Calculated properties

When (dimethylamino)trimethylsilane adsorbed on amorphous WO₃ with 4.1 OH/nm² (model of the native oxide on W) (10 Pa gas pressure, 1.46 nm² cell) is calculated with transition-state theory on rev-vdW-DF2//r²SCAN+rVV10 (remark: not checked against measurements; one patch of a glass that a learned potential made), the log10 of the equilibrium fractional coverage of the molecular (non-dissociated) precursor state at 250 °C, ignoring its reactions is -9.8.
When MoCl5 adsorbed on a full inhibitor layer of trimethylamine (bound by NMe3 → C3H8N* + ½ H2; 3.4 per nm²), less one molecule per cell, on bare W(110) (1.48 nm² cell, gas at 10 Pa) is calculated with transition-state theory on optB88-vdW//r²SCAN+rVV10 (remark: not checked against measurements; with estimated vibrations), the log10 of the equilibrium fractional coverage of the molecular (non-dissociated) precursor state at 400 °C, ignoring its reactions is 0.0.
We ran transition-state theory on rev-vdW-DF2//r²SCAN+rVV10 on HfCl4 adsorbed on a full inhibitor layer of 1,2,4-triazole (bound by triazole + OH* → C2H2N3* + H2O; 3.4 per nm²), less one molecule per cell, on amorphous SiO2 with 4.1 OH per nm² (1.45 nm² cell, gas at 10 Pa) (remark: not checked against measurements; one patch of a glass that a learned potential made; the slab has a lower form; with estimated vibrations) and found that its log10 of the equilibrium fractional coverage of the molecular (non-dissociated) precursor state at 250 °C, ignoring its reactions is -0.7.
When tricarbonyl(trimethylenemethane)ruthenium adsorbed on a full inhibitor layer of butanoic acid (bound by nPrCOOH + NH2* → C4H7O2* + NH3; 4.3 per nm²), less one molecule per cell, on amorphous Si₃N₄ with 4.3×10¹⁴ cm⁻² NH₂ and 4.3×10¹⁴ cm⁻² NH (10 Pa gas pressure, 1.16 nm² cell) is calculated with transition-state theory on r²SCAN+rVV10 (remark: not checked against measurements; one patch of a glass that a learned potential made; the slab has a lower form; with estimated vibrations), the log10 of the equilibrium fractional coverage of the molecular (non-dissociated) precursor state at 250 °C, ignoring its reactions is -8.7.
We ran transition-state theory on r²SCAN+rVV10 on TiCl4 adsorbed on a full inhibitor layer of acetylacetone (enol) (bound by Hacac → C5H7O2* + ½ H2; 3.4 per nm²) on bare TiN(100) (1.78 nm² cell, gas at 10 Pa) (remark: not checked against measurements; the adsorbed precursor is ionized, so this holds only at about one per cell; with estimated vibrations) and found that its log10 of the equilibrium fractional coverage of the molecular (non-dissociated) precursor state at 250 °C, ignoring its reactions is -3.3.
When bis(cyclopentadienyl)dihydridomolybdenum adsorbed on a full inhibitor layer of (dimethylamino)trimethylsilane (bound by SiMe3(NMe2) → SiC5H14N* + ½ H2; 2.0 per nm²) on bare Mo(110) (1.54 nm² cell, gas at 10 Pa) is calculated with transition-state theory on rev-vdW-DF2//r²SCAN+rVV10 (remark: not checked against measurements; it binds more strongly between the inhibitors; rates may be too high at low temperature; with estimated vibrations), the log10 of the equilibrium fractional coverage of the molecular (non-dissociated) precursor state at 250 °C, ignoring its reactions is -8.5.
We ran transition-state theory on r²SCAN+rVV10 on tricarbonyl(trimethylenemethane)ruthenium adsorbed on a full inhibitor layer of bis(dimethylamino)dimethylsilane (bound by SiMe2(NMe2)2 + H* → SiC4H12N* + C2H7N; 1.7 per nm²) on OH-terminated amorphous HfO₂ (6.7 OH nm⁻²) (10 Pa gas pressure, 1.19 nm² cell) (remark: not checked against measurements; one patch of a glass that a learned potential made; with estimated vibrations) and found that its log10 of the equilibrium fractional coverage of the molecular (non-dissociated) precursor state at 250 °C, ignoring its reactions is -9.3.
We ran transition-state theory on rev-vdW-DF2//r²SCAN+rVV10 on (1-ethyl-1,4-cyclohexadiene)(ethylbenzene)ruthenium adsorbed on amorphous Ta2O5 with 4.7 OH per nm² (1.27 nm² cell, gas at 10 Pa) (remark: not checked against measurements; one patch of a glass that a learned potential made; the slab has a lower form) and found that its log10 of the equilibrium fractional coverage of the molecular (non-dissociated) precursor state at 250 °C, ignoring its reactions is -3.5.
We ran transition-state theory on rev-vdW-DF2//r²SCAN+rVV10 on H2O adsorbed on a full inhibitor layer of butanal (bound by butanal + H* → C4H9O*; 3.0 per nm²) on hydroxylated m-ZrO₂(-111) slab carrying 4.5 bridging OH per nm² (10 Pa gas pressure, 1.33 nm² cell) (remark: r2SCAN+rVV10 missed its lab check on layers' densities and losses) and found that its log10 of the equilibrium fractional coverage of the molecular (non-dissociated) precursor state at 250 °C, ignoring its reactions is -1.8.
When dichlorobis(cyclopentadienyl)hafnium adsorbed on clean (001) surface of C54-TiSi₂ (10 Pa gas pressure, 1.57 nm² cell) is calculated with transition-state theory on rev-vdW-DF2//r²SCAN+rVV10 (remark: not checked against measurements; the adsorbed molecule has a nearly broken bond; the slab has a lower form), the log10 of the equilibrium fractional coverage of the molecular (non-dissociated) precursor state at 250 °C, ignoring its reactions is 0.0.
We ran transition-state theory on r²SCAN+rVV10 on MoO2Cl2 adsorbed on a full inhibitor layer of bis(dimethylamino)dimethylsilane (bound by SiMe2(NMe2)2 → SiC6H17N2* + ½ H2; 1.9 per nm²), less one molecule per cell, on bare Ru(0001) (1.57 nm² cell, gas at 10 Pa) (remark: not checked against measurements; with estimated vibrations) and found that its log10 of the equilibrium fractional coverage of the molecular (non-dissociated) precursor state at 400 °C, ignoring its reactions is 0.0.
When HfCl4 adsorbed on a full inhibitor layer of butylphosphonic acid (bound by BuPO3H2 + OH* → PC4H10O3* + H2O; 3.4 per nm²) on OH-terminated amorphous TiO₂ (4.1 OH nm⁻²) (10 Pa gas pressure, 1.46 nm² cell) is calculated with transition-state theory on rev-vdW-DF2//r²SCAN+rVV10 (remark: not checked against measurements; one patch of a glass that a learned potential made; with estimated vibrations), the log10 of the equilibrium fractional coverage of the molecular (non-dissociated) precursor state at 250 °C, ignoring its reactions is -0.5.
When tetrakis(tert-butoxo)hafnium adsorbed on clean (111) surface of copper (10 Pa gas pressure, 1.48 nm² cell) is calculated with transition-state theory on r²SCAN+rVV10, the log10 of the equilibrium fractional coverage of the molecular (non-dissociated) precursor state at 250 °C, ignoring its reactions is -2.4.
We ran transition-state theory on optB88-vdW//r²SCAN+rVV10 on GeH4 adsorbed on bare (100)-oriented Si₀.₅Ge₀.₅ surface reconstructed into a p(2×2) pattern of tilted dimers (10 Pa gas pressure, 1.22 nm² cell) (remark: not checked against measurements; one random arrangement of the alloy) and found that its log10 of the equilibrium fractional coverage of the molecular (non-dissociated) precursor state at 250 °C, ignoring its reactions is -7.1.
When tricarbonyl(trimethylenemethane)ruthenium adsorbed on a full inhibitor layer of (dimethylamino)trimethylsilane (bound by SiMe3(NMe2) + H* → SiC3H9* + C2H7N; 2.7 per nm²), less one molecule per cell, on OH-terminated a-MoO₃ (4.1 OH/nm²) as a model for molybdenum native oxide (10 Pa gas pressure, 1.46 nm² cell) is calculated with transition-state theory on rev-vdW-DF2//r²SCAN+rVV10 (remark: not checked against measurements; a structure isn't fully relaxed; one patch of a glass that a learned potential made; with estimated vibrations), the log10 of the equilibrium fractional coverage of the molecular (non-dissociated) precursor state at 250 °C, ignoring its reactions is -7.3.
When MoO2Br2 adsorbed on a full inhibitor layer of bis(dimethylamino)dimethylsilane (bound by SiMe2(NMe2)2 + H* → SiC4H12N* + C2H7N; 1.8 per nm²) on OH-terminated amorphous Al₂O₃ (7.2 OH nm⁻²) (10 Pa gas pressure, 1.11 nm² cell) is calculated with transition-state theory on rev-vdW-DF2//r²SCAN+rVV10 (remark: not checked against measurements; one patch of a glass that a learned potential made; the slab has a lower form; with estimated vibrations), the log10 of the equilibrium fractional coverage of the molecular (non-dissociated) precursor state at 400 °C, ignoring its reactions is -6.3.